With optB88-vdW//rev-vdW-DF2, we obtain for Ru(tmm)(CO)3 adsorbed on Ru(10-15) precovered with 8.9 NH per nm² (1.69 nm² cell, tmm: trimethylenemethane) (remark: the same calculation in rev-vdW-DF2 missed its lab check on clean surfaces; it may split as it lands) a change in E_ads with respect to the pristine surface (positive = less strongly bound) of 2.74 eV.

Calculations on OH on (CH3)3CN-precovered Mo(110) (2.9 (CH3)3CN/nm²) (supercell area of 1.75 nm²) with rev-vdW-DF2 (remark: this method missed its lab check on clean surfaces; the clean surface's cell may differ in width) yield a change in E_ads with respect to the pristine surface (positive = less strongly bound) of 0.09 eV.